Experimentally, Ga2O3 (β, C2/m) has a smallest direct gap of 4.9 eV (ARPES). At the r²SCAN+D3(BJ) level, bixbyite Ga2O3 shows a calculated Eg^dir of 3.428 eV.

At the MVS level, In2Al2NP3 in Pmm2, #25 (+3% uniaxial strain along [010]) shows a calculated Eg^dir of 0.849 eV.

At the hybrid DFT (HSE06) level, In5As4Sb in I-4 (+2.4% shear strain between [001] and [110]) shows a calculated Eg^dir of 0.248 eV, a ΔE vs. the undeformed cell of 2.265 meV atom⁻¹ and a shearing stress of 0.997 GPa.

According to BLYP, Sn3Ge4S3Se4 in R3m, #160 (remark: doubtful: it relaxed to a cell whose proportions differ from the given one's by over 8%) has a calculated Eg^dir of 0.764 eV.

According to TASK, CsLiCd3O4 in Cm, #8 has a calculated Eg^dir of 2.189 eV.

According to optB86b-vdW, Bi3AsSe6 in R3m (+2% biaxial strain in the (0001) plane) (remark: doubtful: the gap is so narrow that the bands may be crossed or inverted) has a calculated Eg^dir of 0.092 eV.

At the RS-DDH level, RbLiGeF6 in P312, #149 shows a calculated Eg^dir of 12.38 eV.

According to HISS, montroydite (HgO) in Pnma (+1% biaxial strain in the (001) plane) has a calculated Eg^dir of 3.722 eV.

Measurements on unstrained CdSe (α, P63mc) find a band gap of 1.74 eV (298 K). At the HSE12 level, CdSe in Fm-3m, #225 (-1% biaxial strain in the (001) plane) (remark: doubtful) shows a calculated Eg^dir of 2.131 eV.

According to hybrid DFT (HSE06), Cs2SeF2Cl4 in I4/mmm, #139 (+2.25% uniaxial strain along [110], other dimensions held) has a calculated Eg^dir of 3.812 eV.

According to B1WC, SnGeO4 in Cmmm, #65 (+3% biaxial strain in the (001) plane, other dimensions held) has a calculated Eg^dir of 2.019 eV.

According to B3PW91, CsTl2InCl6 in R3, #146 (on the lattice of CsK2InCl6) has a calculated Eg^dir of 5.024 eV.